Calculated properties

Calculations on the (112̄0) surface plane of trigonal Cd₃Se₂Te [P3m1, #156] (film thickness 4.4 Å) with TPSS yield an ionisation energy of 5.6 eV.
With r2SCAN, we obtain for the (112̄0) surface plane of trigonal GaIn₂Sb₃ [P3m1, #156] (film thickness 4.5 Å) an ionisation energy of 5.0 eV.
Calculations on a (110) surface slab of AlAs (roughly 14 Å in thickness, outermost As sites occupied by P) with revTPSS yield an ionisation energy of 5.4 eV.
With SCAN, we obtain for the (112̄0) surface plane of trigonal HgCd₂S₂Te [P3m1, #156] (film thickness 6.4 Å) an ionisation energy of 5.8 eV.
Calculations on a (111) film of Rb2S (about 9 Å thick, with Cs for the outermost Rb) with PBEsol+SOC yield an ionisation energy of 2.5 eV.
Calculations on a 2D sheet of rhombohedral In₂TeSe [R3m, #160] (1L nanosheet) with r²SCAN+D3(BJ) (remark: doubtful) yield an ionisation energy of 5.9 eV.
Calculations on a 2D sheet of rhombohedral GeSb₂S₂Te₂ [R3m, #160] (2-layer-thick film) with HSEsol (remark: doubtful: the step to a band edge, which was taken from another method's bands, may not hold here) yield an ionisation energy of 4.4 eV.
Calculations on the (112̄0) surface plane of rhombohedral Ca₃SrO₄ [R3̄m, #166] (film thickness 6.9 Å) with PBEsol yield an ionisation energy of 3.6 eV.